Simulation summary

Within HSE06, the (001) bismuth oxyselenide surface (space group C2/c, No. 15) (5.7 Å film) is found to have an ionization energy of 6.60 eV. Measurements on Bi2O2Se (I4/mmm) find an ionisation energy of 5.1 eV (n-type, valence band level).

the (010) Sr₂ZnNBi surface (space group P2₁/m, No. 11) (6.3 Å film) was studied in r²SCAN+D3(BJ)-ATM (remark: doubtful), where its ionization energy equals 3.65 eV.